With PBEsol, we obtain for HfZrIr2As2 (P-4m2) an elastic stiffness coefficient c44 of 72.74 GPa, a VRH Poisson's ratio of 0.336, a polycrystalline longitudinal sound velocity of 4.651 km/s, a transverse elastic wave velocity in the polycrystal of 2.312 km/s and a Debye characteristic temperature from elastic data of 291.0 K.
With MACE-MPA-0 (machine-learned potential), we obtain for FeCo2Mg4 (I4/mmm) an elastic stiffness coefficient c44 of 50.71 GPa, a VRH Poisson's ratio of 0.303, a polycrystalline longitudinal sound velocity of 5.242 km/s, a transverse elastic wave velocity in the polycrystal of 2.785 km/s and a Debye characteristic temperature from elastic data of 363.4 K.
Calculations on YAgOTe (R3̄m) with PBEsol yield an elastic stiffness coefficient c44 of 58.01 GPa, a VRH Poisson's ratio of 0.316, a polycrystalline longitudinal sound velocity of 4.394 km/s, a transverse elastic wave velocity in the polycrystal of 2.280 km/s and a Debye characteristic temperature from elastic data of 279.0 K.
Calculations on BSi₂Sb (I4̄2d) with SevenNet-0 (machine-learned potential) yield an elastic stiffness coefficient c44 of 25.32 GPa, a VRH Poisson's ratio of 0.397, a polycrystalline longitudinal sound velocity of 5.011 km/s, a transverse elastic wave velocity in the polycrystal of 2.075 km/s and a Debye characteristic temperature from elastic data of 261.1 K.
With MACE-MPA-0 (machine-learned potential), we obtain for CaNiCN (P4/nmm) an elastic stiffness coefficient c44 of 77.01 GPa, a VRH Poisson's ratio of 0.280, a polycrystalline longitudinal sound velocity of 6.911 km/s, a transverse elastic wave velocity in the polycrystal of 3.821 km/s and a Debye characteristic temperature from elastic data of 562.2 K.
Calculations on LiNbO3-type magnesium metastannate with PET-OMAD-S (machine-learned potential) yield an elastic stiffness coefficient c44 of 92.72 GPa, a VRH Poisson's ratio of 0.267, a polycrystalline longitudinal sound velocity of 7.001 km/s, a transverse elastic wave velocity in the polycrystal of 3.948 km/s and a Debye characteristic temperature from elastic data of 584.3 K.
With HSE06, we obtain for Mg2ScPd (F-43m) an elastic stiffness coefficient c44 of 38.35 GPa, a VRH Poisson's ratio of 0.344, a polycrystalline longitudinal sound velocity of 4.884 km/s, a transverse elastic wave velocity in the polycrystal of 2.382 km/s and a Debye characteristic temperature from elastic data of 298.9 K.
With PET-MAD-S 1.6 (machine-learned potential), we obtain for Ta₂W₅ (R3̄m) an elastic stiffness coefficient c44 of 101.6 GPa, a VRH Poisson's ratio of 0.285, a polycrystalline longitudinal sound velocity of 4.320 km/s, a transverse elastic wave velocity in the polycrystal of 2.370 km/s and a Debye characteristic temperature from elastic data of 309.3 K.
Calculations on MgPtIn (I4mm) with SevenNet-l3i5 (machine-learned potential) yield an elastic stiffness coefficient c44 of 38.41 GPa and a VRH Poisson's ratio of 0.395.
With PET-OMat-S (machine-learned potential), we obtain for Rb2CrH5 (P4/mmm) (remark: not the ground state) an elastic stiffness coefficient c44 of 11.33 GPa, a VRH Poisson's ratio of 0.240, a polycrystalline longitudinal sound velocity of 3.669 km/s, a transverse elastic wave velocity in the polycrystal of 2.146 km/s and a Debye characteristic temperature from elastic data of 268.3 K.
With PET-MAD-S 1.6 (machine-learned potential), we obtain for TaNb₂VN₄ (P3m1) an elastic stiffness coefficient c44 of 211.6 GPa, a VRH Poisson's ratio of 0.192, a polycrystalline longitudinal sound velocity of 7.774 km/s, a transverse elastic wave velocity in the polycrystal of 4.801 km/s and a Debye characteristic temperature from elastic data of 723.8 K.
With MACE-MPA-0 (machine-learned potential), we obtain for BeCdSSe (P3m1) an elastic stiffness coefficient c44 of 24.53 GPa, a VRH Poisson's ratio of 0.325, a polycrystalline longitudinal sound velocity of 4.431 km/s, a transverse elastic wave velocity in the polycrystal of 2.255 km/s and a Debye characteristic temperature from elastic data of 270.7 K.
Calculations on CdBe₅S₄Te₂ (P3m1) with SevenNet-0 (machine-learned potential) yield an elastic stiffness coefficient c44 of 9.46 GPa, a VRH Poisson's ratio of 0.373, a polycrystalline longitudinal sound velocity of 4.624 km/s, a transverse elastic wave velocity in the polycrystal of 2.082 km/s and a Debye characteristic temperature from elastic data of 262.1 K.
Calculations on Ti₂MoAu (Fm3̄m) with HSE06 yield an elastic stiffness coefficient c44 of 74.57 GPa, a VRH Poisson's ratio of 0.325, a polycrystalline longitudinal sound velocity of 5.276 km/s, a transverse elastic wave velocity in the polycrystal of 2.687 km/s and a Debye characteristic temperature from elastic data of 356.7 K.
Calculations on RhRuAl₂ (Fm3̄m) with r2SCAN yield an elastic stiffness coefficient c44 of 130.4 GPa, a VRH Poisson's ratio of 0.249, a polycrystalline longitudinal sound velocity of 7.014 km/s, a transverse elastic wave velocity in the polycrystal of 4.054 km/s and a Debye characteristic temperature from elastic data of 567.3 K.
Calculations on ZrNiCuIn (F4̄3m) with HSEsol yield an elastic stiffness coefficient c44 of 87.42 GPa, a VRH Poisson's ratio of 0.309, a polycrystalline longitudinal sound velocity of 5.173 km/s, a transverse elastic wave velocity in the polycrystal of 2.720 km/s and a Debye characteristic temperature from elastic data of 364.2 K.